Formula; Symmetry; Case; Method; Remark; Average electron effective mass [m₀]
tetragonal Ga4Al2P3Sb3; #115; cell parameters taken from Ga4Al2P3As3; PBE; -; 0.15
tetragonal LaYAl2O6; #121; +3% biaxial strain in (100), no Poisson relaxation; PBEsol; -; 0.68
orthorhombic ordered Cd0.75Zn0.25S0.75Se0.25; #46; -; LDA; -; 0.09
tetragonal Pb3HfSn2O9; #123; -; PBEsol; -; 0.34
trigonal ordered AlP0.5As0.5; #156; -; PBE+D3; -; 0.42
monoclinic TaNbO5; #10; +1% biaxial strain in (100), no Poisson relaxation; PBEsol; doubtful; 0.65
GeSi3O8; C2; -; PBEsol; -; 0.59
orthorhombic ordered Hf0.25Zr0.75O2; #21; biaxially strained by +3% in the (100) plane; PBE; -; 0.70
tetragonal KMgSb; #129; biaxially strained by -3% in the (110) plane; PBE; -; 0.28
cubic KRbInNaCl6; #216; -; PBEsol+D3; -; 0.41
rhombohedral ordered Sc0.8In0.2N; #166; -; PBEsol; -; 0.36
W2Mo2S7Se; Pm; -2.4% biaxial strain in the (001) plane; PBE+D3(BJ); doubtful; 0.71
Cd3ZnTe2Se2; Pm; -0.75% biaxial strain in the (001) plane; PBEsol; -; 0.06
orthorhombic bismuth(III) oxybromide; #62; -; PBEsol+D3; -; 0.56
monoclinic ordered AlTe0.25Se0.625S0.125; #6; +4.5% uniaxial deformation along [100]; PBE+D3(BJ); -; 0.43
monoclinic bismuth antimonate; #14; -; PBE+D3(BJ); -; 0.51
trigonal ordered Hg0.5Zn0.5S; #156; -; PBE+D3(BJ); -; 0.08
trigonal ordered Cd0.25Zn0.75S; #156; +2.4% axial strain along [1-100] at fixed cross-section; r²SCAN; -; 0.18
Pb2TiSnO6; Pmm2; +1.5% biaxial strain in the (001) plane; PBEsol; -; 0.55
Li2SbPO6; R-3; -; r²SCAN+rVV10; -; 0.61
AuBr; P42/ncm; -2.25% uniaxial strain along [100]; PBE+D3(BJ); -; 0.66
WSSe; -; sheet, +1% uniaxial strain in its plane, at right angles to a shortest lattice vector; GFN1-xTB (tight binding); -; 0.44
Ruddlesden–Popper Na2La2Ti3O10; -; -; PBEsol; -; 0.58
ordered WTe0.5Se1.5; -; isolated sheet; PBE; -; 0.41
orthorhombic ordered Ti0.5Hf0.5O2; #65; biaxially strained by -0.8% in the (001) plane; PBEsol; -; 0.98
trigonal GeBi3SbTe7; #156; -2.4% uniaxial deformation along [11-20]; LDA; doubtful: the gap is so narrow that the bands may be inverted; 0.09
tetragonal lithium tetrathiophosphate; #121; biaxially strained by -0.75% in the (110) plane; PBE; doubtful; 1.14
HfPtS4; C2/m; -; LDA; -; 0.38
Cd5S4Se; R3m; at 4 GPa; vdW-DF-C09; -; 0.11
Hf2SnSiO8; Immm; -; r²SCAN; -; 0.41
ScLiH2F2; R3m; -; mBJ; doubtful; 3.51
tetragonal ordered TlCl0.5Br0.5; #123; -; r²SCAN; doubtful; 0.25